First-principles data

Compound; Method; Remark; Result
CH2CHC(O)CHCC* dissociation to CHCHC(O)CHCC* + H* at the (211) surface of rhodium; optB88-vdW//rev-vdW-DF2; the same calculation in rev-vdW-DF2 missed its lab check; forward activation barrier from the adsorbed reactant 0.53 eV
dissociation of adsorbed PF into adsorbed F and P on Al/Ir-terminated IrAl(110); optB88-vdW//rev-vdW-DF2; "the same calculation in rev-vdW-DF2 missed its lab check; an adsorbate has partly split; the saddle has no imaginary mode on a rigid slab; the saddle is mainly another motion than the bond's breaking"; forward activation barrier from the adsorbed reactant 0.21 eV
transfer of one hydrogen atom from adsorbed Mo(NH2)(CO) to the Mo/N-terminated β-Mo2N(001) surface to leave adsorbed Mo(NH)(CO); optB88-vdW//rev-vdW-DF2; the same calculation in rev-vdW-DF2 missed its lab check; forward activation barrier from the adsorbed reactant 1.37 eV
elementary step Ta(HBr)(NH)Br(ad) → Ta(NH)Br(ad) + HBr(ad) on ε-TaN(10-11) terminated by N atoms; rev-vdW-DF2; "this method missed its lab check; the saddle is mainly another motion than the bond's breaking; further bonds break past the saddle"; forward activation barrier from the adsorbed reactant 0.41 eV
dissociation of adsorbed CCCC into 2 adsorbed C2 on the Si-terminated CoSi2(111) surface; RPBE//rev-vdW-DF2; the surface itself rearranges; forward activation barrier from the adsorbed reactant 0.60 eV
the reaction Pt(CH3)* → Pt(CH2)* + H* on Si-terminated PtSi(011) (axes b < a < c); r2SCAN+rVV10//rev-vdW-DF2; "the same calculation in rev-vdW-DF2 missed its lab check; the barrier may be too low, as DFT didn't follow the whole path"; forward activation barrier from the adsorbed reactant 0.78 eV
iodine transfer from adsorbed TiI4 to the Si-terminated TiSi(210) surface (b < c < a setting) to form adsorbed TiI3; rev-vdW-DF2; this method missed its lab check; "forward activation barrier from the adsorbed reactant 0.02 eV; apparent activation energy relative to the gas-phase reactant -3.10 eV"
splitting of adsorbed SiH3Br into adsorbed SiH2Br and one hydrogen adatom on the silicon-terminated (10-11) plane of hexagonal MoSi2; RPBE//rev-vdW-DF2; "the saddle is mainly another motion than the bond's breaking; further bonds break past the saddle; the reactant is unbound in this method, so this means little"; forward activation barrier from the adsorbed reactant 0.34 eV
the reaction CH2NH2* → CH2NH* + H* on Ru(10-11); optB88-vdW//rev-vdW-DF2; the same calculation in rev-vdW-DF2 missed its lab check; forward activation barrier from the adsorbed reactant 0.86 eV
dissociation of adsorbed N2H4 into 2 adsorbed NH2 on Mo(110); rev-vdW-DF2; this method missed its lab check; "forward activation barrier from the adsorbed reactant 0.28 eV; apparent activation energy relative to the gas-phase reactant -1.45 eV"
the reaction IrCp(CO)2* → Ir(cyclo[CCHCHCHCH])(CO)2* + H* on Ir(111); r2SCAN+rVV10//rev-vdW-DF2; the same calculation in rev-vdW-DF2 missed its lab check; "forward activation barrier from the adsorbed reactant 0.62 eV; apparent activation energy relative to the gas-phase reactant -3.46 eV"
elementary step *SiCl2I2 → *SiCl2I + *I on the Si/Ti-terminated (131) facet of TiSi2 (C54 structure, a < b < c); rev-vdW-DF2; "this method missed its lab check; an adsorbate has partly split; it probably has a faster way to split"; forward activation barrier from the adsorbed reactant 0.02 eV
CH3CH(CH3)OH* dissociation to CH3C(CH3)OH* + H* at the (110) surface of tungsten; rev-vdW-DF2; this method missed its lab check; "forward activation barrier from the adsorbed reactant 0.85 eV; apparent activation energy relative to the gas-phase reactant -0.19 eV"
reaction C2* → 2 C* on Si-terminated ZrSi2(021) (axes c < a < b); r2SCAN+rVV10//rev-vdW-DF2; "the same calculation in rev-vdW-DF2 missed its lab check; a much lower path may exist"; forward activation barrier from the adsorbed reactant 2.36 eV
dissociation of Al(CH3CH(CH2)CH3)I2* into Al(CH3CH(CH2)CH3)I* and I* on Al-terminated Al3Ta(110); RPBE//rev-vdW-DF2; -; "forward activation barrier from the adsorbed reactant 0.14 eV; apparent activation energy relative to the gas-phase reactant -0.83 eV"
elementary step cyclo[CH2CH2CH2CH2CH]* → cyclo[CH2CH2CH2CHCH]* + H* on the Ni/Si-terminated NiSi(111) surface; r2SCAN+rVV10//rev-vdW-DF2; the same calculation in rev-vdW-DF2 missed its lab check; forward activation barrier from the adsorbed reactant 1.36 eV